Simulation summary

- AsBiTe3 (R3m): r2SCAN+rVV10 cell volume per atom 32 Å³/atom
- Ta2Co13Ni8B6 (Fm-3m): r²SCAN cell volume per atom 10 Å³/atom